DFT results

Formula; Symmetry; System; Method; Result
β-Si3N4(0001) covered with NH2 (6.0 nm⁻²) and NH (6.0 nm⁻²); -; "band of the Si-N stretch of NH2 bonded to Si (mixed with the motion of the slab's own bonds; 5 modes per cell) at the reacting site before the step Ru(dmbd)(CO)3 → Ru(dmbd)(CO)2* + CO (dmbd = 2,3-dimethylbutadiene), lateral cell size 1.5 nm²"; r2SCAN+rVV10; "mean length of the bonds involved in the stretch 1.728 angstrom; Cartesian interatomic force constant along the bond 20.2 eV/Å²"
4H-SiC; #186; scandium–fluorine defect pair (Sc_Si–F_i), 4H polytype, charge -2, Cs symmetry, local vibrational mode: the highest of 4, mostly of atoms other than the defect's F; PBEsol at r2SCAN's lattice; harmonic vibrational frequency 1035 cm⁻¹